- UPdGa(10-10) surface (P-62m), Ga termination above Pd: r²SCAN WF 4.14 eV
- Heusler Co2TaGa(100) surface, a half layer of Co termination above TaGa: r²SCAN WF 4.16 eV
- Ni4Sn3Sb(010) surface (Pmm2), a half layer of Ni termination above SnSb: r²SCAN WF 4.11 eV
- Zr3RhPd2Al3(11-21) surface (P-62m), 2 Pd termination above 2 Zr: r²SCAN WF 4.10 eV
- La6In2CO(100) surface (Fm-3m), La2In2 termination above La4CO: r²SCAN WF 2.81 eV
- LaPdGa6(001) surface (P4/mmm), Ga termination above 2 Ga: r²SCAN WF 4.22 eV
- La4Ge3(211) surface (I-43d), a half layer of La termination above La and Ge: r²SCAN WF 2.59 eV
- C15 EuRh2(100) surface, a half layer of Eu termination above 2 Rh: r²SCAN WF 3.24 eV
- WFe4Pt(111) surface (F-43m), Pt termination above Fe: r²SCAN WF 4.94 eV
- YZnGe(0001) surface (P6_3/mmc), Y termination above Zn: r²SCAN WF 3.46 eV
- Ru7B3 (P63mc), (0001) surface, ending in 4 Ru over 3 Ru: r²SCAN WF 4.65 eV
- Ba10Bi4O3 (I4/mmm), (103) surface, ending in BaO over Ba: r²SCAN+rVV10 WF 2.26 eV
- CoIr3(101) surface (I4/mmm), Co termination above Ir: r²SCAN WF 4.49 eV
- HfZrN(0001) surface (P3m1), Hf termination above N: r²SCAN WF 4.65 eV
- Mn4Al13Si4(110) surface (F-43m), Mn2Al5Si2 termination above MnAl4: r²SCAN WF 4.36 eV
- epsilon-NiIn(0001) surface (P6/mmm), a half layer of In termination above Ni3In: r²SCAN WF 4.22 eV
- UCr6P4(10-10) surface (P-6m2), Cr termination above 2 Cr: r²SCAN WF 3.76 eV
- Sc5WRu6(001) surface (Cmmm), a half layer of Sc termination above 3 Ru: r²SCAN WF 3.00 eV
- NbFeSb half-Heusler(110) surface, NbFeSb termination above NbFeSb: r²SCAN WF 4.12 eV
- Gd2Au5Al10Si2 (I4/mmm), (101) surface, ending in Al over Au and Si: r²SCAN WF 4.38 eV
- YPdSn(101) surface (Pnma), Y termination above YPdSn: r²SCAN WF 3.34 eV
- ScTiCu4Ga2(100) surface (P4/mmm), TiCu2Ga termination above ScCu2Ga: r²SCAN WF 4.61 eV
- BaSrAs6(100) surface (Cm), 2 As termination above 2 As and Ba: r²SCAN+rVV10 WF 4.07 eV
- Ta5Nb4Fe(001) surface (P4/mmm), Nb termination above Ta, Nb, Ta, Nb, Ta and Fe: r²SCAN WF 3.72 eV
- PrCuIn(0001) surface (P-62m), Pr3Cu termination above Cu2In3: r²SCAN WF 2.78 eV
- CaIn3Bi4(20-1) surface (C2/m), Bi termination above In: r²SCAN+rVV10 WF 4.31 eV
- HfTaN(001) surface (P4/nmm), N termination above Hf: r²SCAN WF 2.96 eV
- Ta2NbW3Mo6 (Immm), (011) surface, ending in Nb over Mo: r²SCAN WF 3.63 eV
- Ta2PtS6(20-1) surface (C2/m), S termination above 2 S: r²SCAN+rVV10 WF 5.69 eV
- Sc3MgIn4(101) surface (I4/mmm), a half layer of Mg termination above In: r²SCAN WF 3.84 eV
- Sr2CuMnO3S(001) surface (P4/nmm), O termination above Sr: r²SCAN WF 2.94 eV
- TiFeIrIn (F-43m), (100) surface, ending in TiIn over FeIr: r²SCAN WF 3.91 eV